Simulation summary

According to r2SCAN, the (211) surface of Zr4RhIr (space group I422) (ending in Rh over Zr) has a work function of 3.94 eV.
According to r²SCAN with HSE06 band edges, a Ca-on-Mg antisite (Ca$_{\mathrm{Mg}}$) in MgCa$_3$O$_4$ (space group Cmmm, #65) (defect formation energy minimized over growth conditions) (remark: Its formation energy is below zero at every Fermi level, so either the crystal takes up this defect in bulk, or a competing phase that would limit it isn't listed) has a formation energy with Fermi level in mid gap of -0.48 eV.
According to r2SCAN, a neutral Cd monovacancy (V$_{\mathrm{Cd}}$) in Cd$_2$MgO$_3$ (space group Cmc2$_1$, #36) (Cd-rich chemical potentials) has a formation energy of 5.75 eV.
At the r²SCAN+rVV10 with HSE06 band edges level, interstitial H (H$_{\mathrm{i}}$) in CdCuAgSiTe$_4$ (space group I$\bar{4}$, #82) (defect formation energy minimized over growth conditions) shows a formation energy with Fermi level in mid gap of 1.57 eV.
According to HSE06, the (010) face of TiMnSb$_2$O$_8$ (space group Cmmm, #65) (2 O termination above MnTiSb$_2$O$_4$, from the bulk band edges) has an ionization energy of 7.01 eV.
According to r²SCAN with HSE06 band edges, a native Si interstitial (Si$_{\mathrm{i}}$) in olivine-type calcium thiosilicate has a unpaired electrons (charge +4) of 0.00, a unpaired electrons (charge +2) of 0.00, a unpaired electrons (charge +1) of 1, a unpaired electrons (charge 0) of 0.00, a unpaired electrons (charge -1) of 1 and a unpaired electrons (charge -2) of 0.00.
At the DD-RSH-CAM level, Ti-site Nb (Nb$_{\mathrm{Ti}}$) in TiSrSiO$_5$ (space group C2/c, #15) (remark: further charges may be stable) shows a transition level above valence band (+1/0) of 4.43 eV and a transition level below conduction band (+1/0) of 1.72 eV.
At the r²SCAN+rVV10 level, Nb$_2$AgPS$_{10}$ (space group C2/c, #15) shows an exfoliation energy of 19.1 meV/Å², an exfoliation energy of 34 meV/atom, a layer ionisation energy of 5.40 eV, a layer electron affinity of 3.84 eV and a layer thickness between outermost nuclei of 10.34 Å.
At the r2SCAN level, the (10$\bar{1}$1) face of Pt$_5$Pu (space group P6/mmm, #191) (PuPt$_2$ termination above Pt) shows a work function of 4.35 eV.
At the r²SCAN+rVV10 with HSE06 band edges level, Cd-site In (In$_{\mathrm{Cd}}$) in Cd$_4$TeSe$_2$S (space group I$\bar{4}$2m, #121) shows a transition level above valence band (+1/0) of 1.54 eV and a transition level below conduction band (+1/0) of 0.02 eV.
According to r2SCAN, Ga$_4$Ba$_3$O$_9$ (space group P$\bar{1}$, #2) has a volume of 16.8 Å³ per atom.
According to DD-RSH-CAM, interstitial H (H$_{\mathrm{i}}$) in YSbSe$_3$ (space group P2$_1$/m, #11) has a transition level above valence band (+1/-1) of 0.94 eV and a transition level below conduction band (+1/-1) of 0.51 eV.
At the r2SCAN level, the (110) face of HfCaSiO$_5$ (space group C2/c, #15) (O termination above CaSiO, O and O, from the bulk band edges) shows an ionization energy of 7.08 eV.
According to r²SCAN+rVV10 with HSE06 band edges, a native La interstitial (La$_{\mathrm{i}}$) in LaSb$_3$Te$_6$ (space group P2$_1$/m, #11) (remark: further charges may be stable) has a transition level above valence band (+3/+1) of 0.45 eV and a transition level below conduction band (+3/+1) of 0.39 eV.
According to r²SCAN+rVV10, TeOF2 (space group P21) has an energy above hull of 0.0 meV/atom, a cohesive energy of 3.65 eV/atom, a density of 5.16 g/cm³ and a formation energy with spin-orbit coupling of -1.850 eV/atom.
According to HSE06, a Cu monovacancy complexed with Cu-site Zn (V$_{\mathrm{Cu}}$–Zn$_{\mathrm{Cu}}$) in cuprite (red copper oxide) (remark: shallow levels aren't counted) has an only stable charge of 0 e.